DFT results

formula & symmetry & method & width of the hyperbolic frequency range [eV] & average interband ε₂ between 800 and 2500 nm \\
\hline
Mg3Au4Ge & R-3m & r²SCAN & 0.00 & 53 \\
tetragonal MoRu$_3$V$_{12}$ & #123 & r²SCAN & 0.00 & 51 \\
orthorhombic Ca$_2$Ge$_3$ & #63 & r²SCAN & 0.00 & 20 \\
AgZnGa2 & P4/mmm & r²SCAN & 0.00 & 35 \\
orthorhombic palladium ditelluride & #58 & r2SCAN+rVV10 & 0.00 & 41 \\
hexagonal C$_2$Hf$_4$SbSi & #187 & r²SCAN & 0.00 & 30 \\
monoclinic InSrZn & #12 & r²SCAN & 0.00 & 27 \\
tetragonal Ag$_5$MgSc$_4$ & #123 & r²SCAN & 0.00 & 20 \\
monoclinic Ge$_2$Mg$_2$Rh & #12 & r²SCAN & 0.00 & 29 \\
monoclinic Mg$_3$Pd$_2$Y$_2$ & #12 & r²SCAN & 0.00 & 45 \\
tetragonal Ba$_2$In$_3$Pt$_4$Sb & #115 & r²SCAN & 0.00 & 37 \\
tetragonal Ca$_2$Ga$_4$Pt$_3$Zn & #115 & r²SCAN & 0.00 & 44 \\
Sc3ZrC2Sb2 & P3m1 & r²SCAN & 0.00 & 30 \\
orthorhombic Ga$_8$Pd$_3$Sr$_3$ & #71 & r²SCAN & 0.00 & 31 \\
rhombohedral AuNiO$_2$ & #166 & r2SCAN+U & 0.00 & 6.0 \\
orthorhombic CdLiSr$_3$ & #63 & r²SCAN & 0.00 & 20 \\
monoclinic Ag$_4$Ba$_3$Ge$_2$ & #12 & r²SCAN & 0.00 & 25 \\
CaPt2SnSb & P21/m & r²SCAN & 0.00 & 27 \\
orthorhombic Ga$_5$Mg$_2$Zn$_4$ & #71 & r²SCAN & 0.00 & 93 \\
rhombohedral Ag$_3$IrSc$_4$ & #166 & r²SCAN & 0.00 & 25 \\
BaNbV2O8 & P-3m1 & r2SCAN+U & 0.17 & 3.5 \\
orthorhombic MnNi$_3$Zn$_4$ & #71 & r²SCAN & 0.00 & 46 \\
tetragonal BIrNSr & #129 & r²SCAN & 1.46 & 8.6 \\
monoclinic Bi$_2$GaIn$_6$ & #12 & r2SCAN+rVV10 & 0.00 & 87 \\